Computed values

formula; system; functional; remark; equilibrium charge state for EF = E_VBM of a-InGa3Zn2O8 [e]; equilibrium defect charge in the n-type limit, EF = EC of amorphous InGa3Zn2O8 [e]
O vacancy with 2 neighboring O replaced by 2 N, near the a-Al2O3/a-InGa3Zn2O8 interface; 0.3 Å into the amorphous InGa3Zn2O8 from interface 1; TASK; "one site in one model; shallow levels aren't counted; the defect moves or rebonds away from this site; includes a wider rearrangement of the stack"; 4; -2